We ran HSE06 on an As vacancy near the interface of HfO2 on GaAs(110) (5.0 Å into the GaAs from interface 1, the upper (110) face of GaAs against HfO2, at a site bonded to 4 Ga) (remark: one site in one model; this method missed its lab check) and found that its disproportionation energy U_eff for 2 D^q → D^(q+1) + D^(q−1), q = +2 is -0.42 eV, its disproportionation energy U_eff for 2 D^q → D^(q+1) + D^(q−1), q = +1 is 1.10 eV and its disproportionation energy U_eff for 2 D^q → D^(q+1) + D^(q−1), q = 0 is -0.08 eV.
When Zn_2 cluster on monolayer WS₂ (most favorable adsorption geometry found, cluster unreacted with the surface) is calculated with rev-vdW-DF2 (remark: the same calculation in r2SCAN+rVV10 missed its lab check), the cluster binding energy per atom vs. separated adatoms on the surface (positive = bound) is 0.04 eV, the adatom detachment energy (one atom, final state an isolated adatom) is 0.08 eV, the energy per atom relative to the bulk metal is 0.92 eV and the cohesive energy per atom of the adsorbed cluster, including its bonding to the surface, vs. free atoms (positive = bound) is 0.19 eV.
When an O atom (bonded to 3 In and 1 Zn at 1.98 to 2.30 Å) (the higher in coupling of 2 such) in amorphous InZnO_x (In/Zn = 2/1) (defect-free, melt-quenched sample 6) is calculated with HSE06 on r²SCAN geometries (remark: such values missed their lab check; a learned potential made the glass), the ¹⁷O C_Q is 2.21 MHz.
We ran transition-state theory on HSE06-D3(BJ)//r²SCAN+rVV10 on the reaction GaCl3(g) + H* → GaCl2* + HCl(g) (exchange with a surface group; the two bonds swap partners) at a surface Ge atom on hydrogen-terminated Ge(111) surface (slab model with a 1.25 nm² lateral cell) (remark: not checked against measurements) and found that its log rate (base 10, s⁻¹ per free site) with the gas at 1 Torr as the initial state, at 300 °C is -1.2, its log rate (base 10, s⁻¹ per free site) with the gas at 1 Torr as the initial state, at 400 °C is -0.7, its log rate (base 10, s⁻¹ per free site) with the gas at 1 Torr as the initial state, at 500 °C is -0.2, its log10 of the rate constant in s⁻¹ from the adsorbed state at 300 °C is 2.7, its log10 of the rate constant in s⁻¹ from the adsorbed state at 400 °C is 4.2 and its log10 of the rate constant in s⁻¹ from the adsorbed state at 500 °C is 5.3.
When a N_O-Al_Zr pair in ZrHfO₄ (Pc, monoclinic) (polar orthorhombic phase, Hf and Zr in alternate (001) planes, charge +1, spin 1/2, on the O site with 1 Hf and 2 Zr at a mean 2.11 Å, about C1 symmetry, nucleus: Hf with 6 O at 2.03 to 2.20 Å and 1 N at 2.34 Å, 2.34 Å from the atom with the most spin) is calculated with PBEsol on HSE06 geometries (remark: the isotropic part lacks core polarization), the ¹⁷⁷Hf Fermi contact hyperfine interaction is -14.0 MHz and the axial part (A∥ − A_iso)/2 of the ¹⁷⁷Hf hyperfine tensor is -0.49 MHz.
We ran r²SCAN+rVV10 on the reaction Al-O-H* + SiH(NMe2)3 → Al-O-SiH(NMe2)2* + HNMe2 (next cycle's ligand exchange; following O-H* + AlMe3 → O-AlMe2* + CH4 and then O-AlMe2* + H2O → O-AlMe(OH)* + CH4 and then O-AlMe(OH)* + H2O → O-Al(OH)2* + CH4; the grafted Al is bonded to one O and one OH of the surface) on α-cristobalite SiO₂(101) at a hydroxyl coverage of 4.9 nm⁻² (one OH per silanol Si) (simulation box cross-sectional area: 1.63 nm2) (remark: the starting surface has a lower form) and found that its energy of the slab's highest occupied state with respect to vacuum prior to reaction is -7.56 eV, its slab LUMO energy relative to vacuum before the reaction step is -1.39 eV, its energy of the slab's highest occupied state with respect to vacuum after reaction and desorption of any gaseous byproduct is -5.19 eV and its position of the reacted slab's lowest empty electronic state relative to E_vac after release of any product gas is -1.44 eV.
When an adatom of Sn on free-standing monolayer 1T-HfS2 is calculated with HSE06 (remark: the spin is unsure; such sites, shapes and spins missed their lab check), the net spin magnetic moment (q = 0) is 2 Bohr magnetons and the net spin magnetic moment (q = -1) is 3 Bohr magnetons.
When the removal of one surface atom as SiI3(g) on bare buckled-dimer Si(100), p(2×2) cell, following iodine adsorption to 13.5 × 10¹⁴ cm⁻² (periodic surface cell, 1.18 nm² in area) is calculated with rev-vdW-DF2//r²SCAN+rVV10 (remark: not checked against measurements; a rebuilt layer, which a real surface needn't reach; an upper bound), the removal energy at the easiest site found, with any ligands taken from the surface is 1.34 eV.
When the protolytic elimination of HCl from W(OH)₃Cl₃ + H₂O to form W(OH)₄Cl₂ in the gas phase is calculated with PBE0-D3(BJ)//ωB97X-D3(BJ) (remark: the same calculation in ωB97M-V missed its lab check on activation energies; a lower saddle may exist), the ΔH‡(298 K) relative to separated reactants on the singlet surface is 50.1 kJ/mol.
We ran HSE06 on a Si atom (bonded to 2 N at 1.81 to 1.84 Å and 2 Si at 2.25 to 2.31 Å; 1.1 Å from the defect's centre; 3.7 Å into the amorphous Si3N4 from the interface at the N face (000-1) of Al0.25Ga0.75N) at an N vacancy (charge 0; spin moment 1 μB; 3.7 Å into the amorphous Si3N4 from the interface at the N face (000-1) of Al0.25Ga0.75N) in a stack of Al₀.₂₅Ga₀.₇₅N/Si₃N₄ heterostructure formed on the polar surfaces of Al₀.₂₅Ga₀.₇₅N (remark: one small model of the interface; the carrier is trapped on other atoms nearby) and found that its IAO-derived net atomic charge q(Si) in the ground state is 0.63 e.
We ran DD-PBE0 on HSE06 geometries on a Si_Ga-Fe_Ga pair in beta-Ga₂O₃ (charge +1, spin 5/2, on the Ga site with 4 O at a mean 1.84 Å and the Ga site with 6 O at a mean 2.00 Å, about Cs symmetry, nucleus: Ga with 4 O at 1.83 to 1.87 Å, 3.34 Å from the atom with the most spin, mean of 2 alike) and found that its CQ(⁶⁹Ga) is 15.1 MHz and its atomic spin population (Voronoi partitioning) is 0.005 electrons.
When an O atom (bonded to 3 In and 1 Zn; 3.44 Å from the defect) at interstitial H (charge +1; as a hydroxyl; nearest metals In at 2.5 Å, Ga at 2.6 Å, In at 2.7 Å, In at 2.7 Å and In at 2.7 Å) in a-In–Ga–Zn–O with cation ratio In:Ga:Zn = 3:1:1 is calculated with r2SCAN (remark: such values missed their lab check; a learned potential made the glass), the ¹⁷O C_Q is 1.89 MHz and the η (EFG) is 0.33.
When the C primary knock-on atom (PKA) in SiC (P6₃mc, hexagonal) (4H structure, one of the nonequivalent lattice sites, 4-fold coordinated by Si, 192-atom simulation cell, T = 0 K, initial velocity along [0.45 0.55 -1 0.12] at 26° to a nearest-neighbor direction, aimed 0.8 Å wide of the C atom 3.0 Å ahead) is calculated with r²SCAN molecular dynamics, the largest single-atom E_kin excluding the struck atom, following a recoil of 11.9 eV is 3.3 eV, the largest single-atom E_kin excluding the struck atom, following a recoil of 17.2 eV is 4.8 eV, the largest single-atom E_kin excluding the struck atom, following a recoil of 20.6 eV is 5.8 eV, the largest single-atom E_kin excluding the struck atom, following a recoil of 24.8 eV is 6.8 eV, the largest single-atom E_kin excluding the struck atom, following a recoil of 29.7 eV is 7.9 eV and the largest single-atom E_kin excluding the struck atom, following a recoil of 35.7 eV is 9.2 eV.
When the gas-phase ligand exchange RuH2(O)F2 + SiH4 → RuH3(O)F + SiH3F is calculated with transition-state theory with Eckart tunneling on PBE0-D3(BJ)//ωB97X-D3(BJ) (remark: not checked against measurements; a species has a lower, rearranged form), the log10 rate constant (cm3 molecule-1 s-1, 100 °C, high-P limit) is -17.4, the log10 rate constant (cm3 molecule-1 s-1, 200 °C, high-P limit) is -16.5, the log10 rate constant (cm3 molecule-1 s-1, 300 °C, high-P limit) is -16.0 and the log10 rate constant (cm3 molecule-1 s-1, 400 °C, high-P limit) is -15.5.
We ran transition-state theory with Eckart tunneling on ωB97M-V//ωB97X-D3(BJ) on the bimolecular gas-phase abstraction step SiCl₃ + SnCl₂ → SiCl₄ + SnCl (remark: overstated, as the saddle lies below the reactants) and found that its log10 rate constant (cm3 molecule-1 s-1, 100 °C, high-P limit) is -11.6, its log10 rate constant (cm3 molecule-1 s-1, 200 °C, high-P limit) is -12.3, its log10 rate constant (cm3 molecule-1 s-1, 300 °C, high-P limit) is -12.8 and its log10 rate constant (cm3 molecule-1 s-1, 400 °C, high-P limit) is -13.2.
When an ordered monolayer of the carboxylic acid C19H38O2 (R-COOH → RCOO* + ½ H2, R = octadecyl) on bare β-Mo₂N(001) (surface density 3.69 molecules per nm², 2 in each cell) is calculated with rev-vdW-DF2 (remark: this kind of calculation missed its lab check; r2SCAN+rVV10's magnetism here may be an artefact; such tilts were far too large), the mean θ_tilt (tail axis to surface normal) is 47.5 deg.